First-principles data

Calculations on Ag₂Hg₂SiSeS₄ in P1 with r2SCAN meta-GGA yield a hydrogenic acceptor level depth EA − EV of 74.8 meV, an aB* of a hydrogen-like acceptor of 6.0 Å, a hydrogenic donor binding energy of 8.7 meV, an effective donor Bohr radius aD of 48.3 Å and a static relative permittivity εr screening a point charge of 17.1. With r²SCAN+rVV10, we obtain for Bi₂In₄S₉ in P2₁/m a hydrogenic acceptor level depth EA − EV of 48.5 meV, an aB* of a hydrogen-like acceptor of 5.6 Å, a hydrogenic donor binding energy of 7.7 meV, an effective donor Bohr radius aD of 33.4 Å and a static relative permittivity εr screening a point charge of 28.4. With r2SCAN meta-GGA, we obtain for HgIn₂S₄ in Fd-3m a hydrogenic acceptor level depth EA − EV of 64.48 meV, an aB* of a hydrogen-like acceptor of 6.2 Å, a hydrogenic donor binding energy of 4.1 meV, an effective donor Bohr radius aD of 97.7 Å and a static relative permittivity εr screening a point charge of 18.0. Calculations on YGaS₂ in R-3m with r2SCAN meta-GGA yield a hydrogenic acceptor level depth EA − EV of 2.8 meV, an aB* of a hydrogen-like acceptor of 61.4 Å, a hydrogenic donor binding energy of 9.9 meV, an effective donor Bohr radius aD of 16.6 Å and a static relative permittivity εr screening a point charge of 41.9. With r2SCAN meta-GGA, we obtain for Tl₂CdGeS₄ in I-42m a hydrogenic acceptor level depth EA − EV of 42.4 meV, an aB* of a hydrogen-like acceptor of 7.1 Å, a hydrogenic donor binding energy of 16.9 meV, an effective donor Bohr radius aD of 18.0 Å and a static relative permittivity εr screening a point charge of 24.6. With r2SCAN meta-GGA, we obtain for TlGaO₃ in Pnma a hydrogenic acceptor level depth EA − EV of 66.3 meV, an aB* of a hydrogen-like acceptor of 3.9 Å, a hydrogenic donor binding energy of 2.9 meV, an effective donor Bohr radius aD of 88.2 Å and a static relative permittivity εr screening a point charge of 28.3.